Computed values

formula & space group & system & functional & remark & result \\
\hline
β-NaS & - & +1.5% equibiaxial strain in (11-20) & DFT-PBEsol & doubtful & directional harmonic mean hole mass ⟨1/mh*⟩⁻¹ 0.897 m0 \\
HfNb3O8 & C2/m, No. 12 & - & DFT (LDA) & - & density of states within about 0.4 eV of the Fermi energy 0.546 states/eV per atom \\
Cr2TiS4 & C2/m & -1% uniaxial strain along [001] & SevenNet-0 (machine-learned potential) & - & cell volume per atom 16.9 Å³/atom \\
Sr2TiRuO6 & I4/m & -0.8% biaxial strain in the (001) plane & DFT-PBEsol & doubtful & spin polarization ratio near the Fermi energy -51.26 % \\
AlGa3P2Sb2 & Cm, No. 8 & - & rev-vdW-DF2 & - & formation energy -0.01 eV/atom \\
CdSc2SnO6 & P-3m1, No. 164 & - & MACE-MPA-0+D3(BJ) (machine-learned potential) & without LO-TO splitting & highest phonon wavenumber at q = 0 (without LO–TO splitting) 656 cm-1 \\
KMnSe2 & R3m, No. 160 & - & DFT-PBEsol & not the ground state & ρ 4.472 g/cm3; ⟨dNN⟩ 2.742 Å; length of lattice vector a 3.789 Å; c 22.58 Å; ⟨dNN⟩ (Mn site, 6-fold coordination) 2.577 Å \\
InAlPSb & P3m1, No. 156 & +2% (10-10) biaxial strain, out-of-plane dimension fixed & DFT-PBE & - & calculated bandgap energy 0.00 eV \\
rocksalt CaTe & - & at 0.5 gigapascals & DFT (LDA) & - & electron effective mass 0.32 m0 \\
MgCd5S6 & P31m, No. 157 & +3% axial strain along [0001] at fixed cross-section & DFT-r2SCAN & - & directional harmonic mean hole mass ⟨1/mh*⟩⁻¹ 0.483 m0; strain energy 5.917 meV atom⁻¹; stress along the uniaxial loading direction (positive for tension) 2.771 GPa \\
BN & P-6m2, No. 187 & WC-type input structure & DFT (LDA) & - & density of states within about 0.2 eV of the Fermi energy 0.209 states/eV per atom; mean magnitude of the group velocity on the Fermi surface 8.813 10⁵ m/s \\
theta-Al2O3 & - & -1.6% equibiaxial strain in (001) & DFT-PBEsol & - & longest O–neighbour distance in the first coordination sphere 1.976 Å; strain perpendicular to the (001) plane 0.976 % \\
Cs3LiGe4 & Pnma, No. 62 & - & DFT-PBEsol & - & formation energy -0.28 eV/atom \\
AgSn & R-3m, No. 166 & keeping the AgAl lattice & DFT-PBEsol & - & density of states within about 0.2 eV of the Fermi energy 0.303 states/eV per atom \\
Mn2FeCo & P4/mmm, No. 123 & uniaxial [001] strain of +2% & SCAN & doubtful: it includes the strain energy of another functional's geometry & strain energy -0.786 meV atom⁻¹ \\
Cs3AuTe & P6_3/mmc, No. 194 & - & DFT-PBE & - & calculated bandgap energy 2.01 eV \\